Computed values

| compound | symmetry | functional | theoretical band gap [eV] |
|---|---|---|---|
| Na2LiLaCl6 | R3, rhombohedral | r2SCAN+rVV10 | 5.22 |
| RbBaPuO4 | I4mm, tetragonal | r2SCAN+U | 1.89 |
| LiAcPd2Ge2 | P-3m1, trigonal | r²SCAN | 0.00 |
| Ag2CuGaS4 | I-4 | r²SCAN | 0.00 |